{"formula": "Al3NiNb2", "sg": "P63/mmc, No. 194", "xc": "DFT-PBEsol", "formation energy from the elements [eV atom⁻¹]": -0.52}